First-principles data

* zinc-blende GeSi (F-43m), interstitial N, ordered model, charge +1, no free-carrier scattering, 1e20 defects/cm³: r2SCAN + T-matrix and Boltzmann transport (remark: this method missed its lab check on dopants that give free carriers; rough, as its electronic state depends on the k-points; the real, disordered material conducts heat much less well) mean phonon-defect scattering rate from the force-constant change alone (0.5 THz) 0.061 ns⁻¹, mean phonon-defect scattering rate from the force-constant change alone (1 THz) 1.7 ns⁻¹, mean phonon-defect scattering rate from the force-constant change alone (1.5 THz) 70 ns⁻¹, mean phonon-defect scattering rate from the force-constant change alone (2 THz) 38 ns⁻¹, mean phonon-defect scattering rate from the force-constant change alone (3 THz) 59 ns⁻¹, mean phonon-defect scattering rate from the force-constant change alone (4 THz) 61 ns⁻¹
* (101) face of α-cristobalite (SiO2) bearing 4.9 single silanols (≡Si–OH) per square nanometre, reaction O-Zr(C5H5)(NMe2)2* + H2 → O-ZrH(C5H5)(NMe2)* + HNMe2 (co-reactant's ligand exchange; following O-H* + ZrCp(NMe2)3 → O-Zr(C5H5)(NMe2)2* + HNMe2; the grafted Zr is bonded to one O of the surface), simulation cell of area 1.63 nm²: rev-vdW-DF2//r2SCAN+rVV10 (remark: not checked against measurements) adsorption energy before reaction (negative if bound) -0.09 eV, reaction energy (from the separated reactants to the separated products, at the best site found) 1.02 eV
* monoclinic HfO2 (P21/c), S on O's site next to a vacancy of O, on the O site with 3 Hf neighbours at a mean 2.08 Å and the O site with 3 Hf neighbours at a mean 2.08 Å, net spin 1 μB at charge +3 and 0 μB at charge +2, in a metastable form at charge +3: DD-r2SCAN (remark: it has rearranged away from the named sites; one charge is never the lowest (negative U); the host also self-traps holes; from an extrapolated curve; such barriers missed their lab check, and real ones can be far lower) classical capture barrier from the configuration-coordinate curves (hole capture at charge +2) 0.00 eV
* Al3Sc (Pm-3m), Ni on Al's site at the coherent twin boundary on (111), a mirror twin, relative to its site in the bulk: r2SCAN (VASP) (remark: not checked against measurements) site energy (0.0 Å from the fault's middle, beside 8 Al and 4 Sc) -0.170 eV, site energy (2.3 Å from the fault's middle, beside 8 Al and 4 Sc) 0.048 eV, site energy (4.7 Å from the fault's middle, beside 8 Al and 4 Sc) 0.001 eV
* zirconium orthosilicate (I41/amd), Zr monovacancy (V_{Zr}), μ_tot(q = +2) = 2 μB, μ_tot(q = +1) = 1 μB: DD-r2SCAN (remark: such values missed their lab check) emission width at 0 K (electron capture at charge +2) 0.58 eV
* AlN(0001) with 3/4 ML of F (1 ML = one per top-layer Al atom), intact adsorbed TiCl4, adsorbate coverage of 1.00 per nm²: r2SCAN on r2SCAN+rVV10 geometries (remark: the slab has an unscreened polarization field; a bond of the surface opens) shift of the vacuum level by the adsorbate (relative to the adsorbate-free surface) 0.40 eV
* lanthanum interstitial in amorphous Si4O5N2, total charge +3, EF halfway between the band edges, sample mean over cells with the metal at each cell's lowest-energy site: PBEsol on r2SCAN geometries (remark: not checked against measurements; a learned potential made the glass) solution energy (against bulk La) 0.14 eV, solution energy (against a free La atom) -4.60 eV
* CH3C on Al/Ru-terminated RuAl(110): optB88-vdW//rev-vdW-DF2 (remark: the same calculation in rev-vdW-DF2 missed its lab check) formation energy (against CH4(g) and H2(g)) 1.02 eV
* bulk solid GaF3 (R-3c), etch reaction GaF3(s) + DME(g) → GaF3(DME)(g) (DME = 1,2-dimethoxyethane): RPBE//r2SCAN+rVV10 (remark: only r2SCAN+rVV10 has a lab check's verdict) overall reaction energy per atom removed 0.46 eV
* amorphous Na2Si2O5, over 5 cells of 108 atoms: PBE0-D3(BJ) on r2SCAN+rVV10 geometries (remark: a learned potential made the glass) theoretical median gap at Γ with tail states 6.00 eV
* amorphous In-Zn oxide (In:Zn = 1:3), O atom (bonded to 4 Zn; 2.65 Å from the defect) at an O vacancy with one H 3.9 Å away (charge -1; as H on metal; the missing O was bonded to 1 In and 3 Zn; the metals nearest to the vacant site are Zn at 1.5 Å, Zn at 1.7 Å, Zn at 1.8 Å, Zn at 2.6 Å and Zn at 2.9 Å): HSE06 on r2SCAN geometries (remark: such values missed their lab check; a learned potential made the glass; metals trap two of the electrons, and in HSE06 such forms are almost never as stable as charge +1) quadrupole coupling C_Q of ¹⁷O 4.15 MHz
* adsorbed NH2NH on Rh(211) (cyclopentadienyl precoverage 1.7 nm⁻²), A = 1.78 nm²: rev-vdW-DF2 (remark: this method missed its lab check on clean surfaces; the search may have missed a lower arrangement of the layer) formation energy (against NH3(g) and H2(g)) 0.55 eV
* gaseous MnCp(CO)2(PH3), name: dicarbonyl(cyclopentadienyl)(phosphine)manganese: ωB97M-V//ωB97X-D3(BJ) Mn 3d share of the extra electron's orbital in the fragmented anion 38 %, C 2p share of the extra electron's orbital in the fragmented anion 36 %, O 2p share of the extra electron's orbital in the fragmented anion 20 %, share of the extra electron's orbital in the fragmented anion that lies outside the free atoms' occupied shells 4 %, root-mean-square radius of the extra electron's orbital in the fragmented anion 1.9 Å
* amorphous oxide of Ga and Zn in the atomic ratio 1:1, O atom (bonded to 3 Ga and 1 Zn; to 2 Ga and 2 Zn without the defect; 3.92 Å from the defect) at an O vacancy holding two H (charge +2; as one H on metal and a hydroxyl; the missing O was bonded to 2 Ga and 1 Zn; nearest metals Ga at 1.5 Å, Zn at 2.4 Å, Ga at 2.5 Å, Zn at 3.1 Å and Zn at 3.3 Å): HSE06 on r2SCAN geometries (remark: such values missed their lab check; a learned potential made the glass) quadrupole coupling C_Q of ¹⁷O 2.76 MHz
* 4H-carborundum, substitutional Be impurity at the Si site (Be_{Si}), 4H polytype, charge -1, spin 1/2, on the hexagonal site of Si, about Cs symmetry, nucleus: C with 3 Si at 1.85 to 1.86 Å, with the most spin: r2SCAN on HSE06 geometries net spin on the atom (in its Voronoi cell) 0.551 electrons
* Be/Sn co-doped rocksalt AlN with 8.33% Be and 8.33% Sn on the cation sites, fully relaxed, single Al40Be4Sn4N48 SQS: r2SCAN+rVV10 effective coordination number of Al 5.9, mean bond length of Al 2.027 Å, effective coordination number of Sn 5.9, mean bond length of Sn 2.117 Å, effective coordination number of Be 3.1, mean bond length of Be 1.773 Å